DFT results

According to PBEsol, Ta2LiKO6 (#146) (+3% strain applied along the [0001] axis) (remark: doubtful) has a hole mass (harmonic mean over directions) of 1.747 m_e.

At the r2SCAN level, HgMgAg2As2S6 (#1) (+1.5% strain applied along the [100] axis) shows a lattice constant a of 6.654 Å, a lattice constant b of 6.565 Å, a lattice constant c of 7.731 Å, a density of 4.846 g/cm³, a mean distance to the nearest neighbour of 2.351 Å and a shortest distance from S to its first shell of neighbours of 2.238 Å.

According to r2SCAN, HgRu3C (#221) (-1% strain applied along the [110] axis) (remark: doubtful) has a spin polarisation near the Fermi level of -9.54 % and a largest spin moment on one atom of 0.756 μB.

According to r2SCAN, Ca3BN2Br3 (#155) (biaxially strained by +1% in the (0001) plane) has a strain normal to the (0001) plane of -0.755 %.

According to MACE-MPA-0+D3(BJ) (machine-learned potential), Pb2ZrSnO6 (Amm2) has a formation energy of -2.13 eV/atom.

At the PBEsol level, a free-standing 2D crystal of GeBi2SeTe3 shows a mean distance to the nearest neighbour of 2.969 Å, a height between the outermost atoms of 10.85 Å, a lattice constant a of 4.207 Å and a mean distance from the Bi site to its 6 nearest neighbours of 3.047 Å.

At the HSE06 level, Zn3Cd2MgO6 (#156) (biaxially strained by +2% in the (0001) plane) shows a theoretical smallest direct gap of 1.657 eV.

At the PBE level, MoCrC2 (#166) (biaxially strained by +1% in the (0001) plane) shows a lattice constant a of 3.063 Å, a lattice constant c of 14.34 Å, a density of 7.352 g/cm³, a mean distance to the nearest neighbour of 2.115 Å, a shortest distance from Mo to its first shell of neighbours of 2.176 Å and a longest distance from Mo to its first shell of neighbours of 2.176 Å.